Task: estimate the ωB97M-V/SMD//B3LYP-D4 with no outer waters result for [Ru(C5H7O2)(OH)(H2O)3]⁺ dissolved in water (octahedral, doublet, ligand bound by 2 carbonyl O; ligand, in any protonation state: acetylacetonate).
Answer: lowest Wiberg bond order from Ru to the ligand's carbonyl O 0.39, highest Wiberg bond order from Ru to the ligand's carbonyl O 0.43, WBI(Ru–OH) 0.68, minimum Ru–water Wiberg bond order 0.27 and maximum Ru–OH₂ Wiberg bond index 0.35